First-principles data

Within r2SCAN+rVV10, Na2Th2Ir5Si5 (P4/nmm) is found to have a mean surface energy of the equilibrium shape of 0.72 J/m², a share of the equilibrium shape on its main form of face of 71 %, a flatness of the equilibrium shape of 4.62, an elongation of the equilibrium shape of 1, a sphericity of the equilibrium shape of 0.63 and a formation energy of a 5 nm particle of -0.765 eV per atom.

BaTi2As2O (P4/mmm) was studied in r2SCAN, where its mean surface energy of the equilibrium shape equals 0.85 J/m², its flatness of the equilibrium shape equals 1.52, its elongation of the equilibrium shape equals 1, its sphericity of the equilibrium shape equals 0.92 and its formation energy of a 5 nm particle equals -1.674 eV per atom.

Bi12CdO20 (I23, no. 197) was studied in r2SCAN, where its mean surface energy of the equilibrium shape equals 0.34 J/m², its flatness of the equilibrium shape equals 1, its elongation of the equilibrium shape equals 1, its sphericity of the equilibrium shape equals 0.96 and its formation energy of a 5 nm particle equals -1.154 eV per atom.

TlSiTe2 (P-421c) was studied in r2SCAN+rVV10 (remark: with most of the surface rearranged), where its mean surface energy of the equilibrium shape equals 0.22 J/m², its share of the equilibrium shape on its main form of face equals 56 %, its flatness of the equilibrium shape equals 1, its elongation of the equilibrium shape equals 1.55, its sphericity of the equilibrium shape equals 0.88 and its formation energy of a 5 nm particle equals -0.113 eV per atom.

Within r2SCAN+rVV10, Pd3AuNb2Te12 (Pm) is found to have a mean surface energy of the equilibrium shape of 0.44 J/m², a share of the equilibrium shape on its main form of face of 35 %, a flatness of the equilibrium shape of 1.91, an elongation of the equilibrium shape of 1.13, a sphericity of the equilibrium shape of 0.83 and a formation energy of a 5 nm particle of -0.221 eV per atom.

Ga2O8Si2Sr (C2/c, no. 15) was studied in r2SCAN, where its mean surface energy of the equilibrium shape equals 1.10 J/m², its share of the equilibrium shape on its main form of face equals 28 %, its flatness of the equilibrium shape equals 1.02, its elongation of the equilibrium shape equals 1.13, its sphericity of the equilibrium shape equals 0.92 and its formation energy of a 5 nm particle equals -2.639 eV per atom.

Al8Ba2La5NaZn16 (P4/mmm, no. 123) was studied in r2SCAN+rVV10, where its mean surface energy of the equilibrium shape equals 0.62 J/m², its share of the equilibrium shape on its main form of face equals 63 %, its flatness of the equilibrium shape equals 3.61, its elongation of the equilibrium shape equals 1, its sphericity of the equilibrium shape equals 0.71 and its formation energy of a 5 nm particle equals -0.263 eV per atom.

B4HfPbTa2W (Immm, no. 71) was studied in r2SCAN, where its mean surface energy of the equilibrium shape equals 0.51 J/m², its share of the equilibrium shape on its main form of face equals 85 %, its flatness of the equilibrium shape equals 10.15, its elongation of the equilibrium shape equals 1.14 and its sphericity of the equilibrium shape equals 0.42.